Calculated properties

orthorhombic silver indium sulfide | r2SCAN meta-GGA | total magnetic moment per atom: 0.00 Bohr magnetons per atom
Ti8O2N3 (No. 12) | r2SCAN meta-GGA | average volume per atom: 11.4 Å³ per atom
YSc2Sn (No. 63) | r2SCAN meta-GGA | maximum local magnetic moment: 0.30 μ_B | Js: 0.00 T | magnitude of the spin polarization at the Fermi level: 0.00 % | energy of the lowest non-ferromagnetic order relative to the ferromagnetic state: -16 meV per magnetic atom
Zr7Nb(P2O7)8 (P-1) | PBE0 | calculated band gap: 2.94 eV